First-principles data

When a SiGe(110)/AgCoO₂(101̄0) junction is calculated with r²SCAN+rVV10 with HSE06 band edges, the VBM of SiGe relative to AgCoO₂ is 1.42 eV and the CBM of SiGe relative to AgCoO₂ is -0.368 eV.
We ran r²SCAN+rVV10 with HSE06 band edges on a KNdS₂(101̄4)/SrTiO₃(100) junction (remark: 4f levels left out) and found that its VBM of KNdS₂ relative to SrTiO₃ is 1.47 eV and its CBM of KNdS₂ relative to SrTiO₃ is 1.21 eV.
We ran r²SCAN+rVV10 with HSE06 band edges on a SrAgP(0001)/ZnGeO₃(0001) junction and found that its VBM of SrAgP relative to ZnGeO₃ is 4.69 eV and its CBM of SrAgP relative to ZnGeO₃ is 1.17 eV.
We ran r²SCAN+rVV10 with HSE06 band edges on a ZnSiAs₂(100)/InPO₄(011) junction and found that its VBM of ZnSiAs₂ relative to InPO₄ is 3.33 eV and its CBM of ZnSiAs₂ relative to InPO₄ is 0.496 eV.